Calculated properties

We ran AFQMC on cohesion (against r2SCAN) on N2SrZn2 (No. 164) and found that its cohesive energy correction ΔE_coh from AFQMC is -0.03 eV atom⁻¹. We ran r2SCAN meta-GGA on CsNiO2 (No. 63) and found that its crystallographic density D_x is 4.39 g/cm³, its energy relative to competing phases is -3 meV per atom, its cohesion energy is 4.05 eV atom⁻¹ and its DOS at the Fermi level is 0.26 per eV per atom.